DFT results

Compound & Space group & Functional & Result \\
\hline
Ca$_3$ScAlSb$_4$ & C2/m, No. 12 & r2SCAN meta-GGA & ρ$_{calc}$ 4.32 g/cm^3; E$_{compound}$ − E$_{competing}$ phases 56 meV atom⁻¹; cohesive energy 3.66 eV per atom \\
Y$_2$ScFe$_6$Os$_3$B$_6$ & R$\bar{3}$m, No. 166 & r2SCAN meta-GGA & total magnetic moment per atom 0.00 μB per atom \\
rubidium potassium phosphide RbK₂P & Fm3̄m, No. 225 & LAK & total magnetic moment per atom 0.00 μB per atom \\
CoFe3In3SnO12 & P63mc & HSE06 hybrid DFT & formation energy from the elements -1.66 eV per atom \\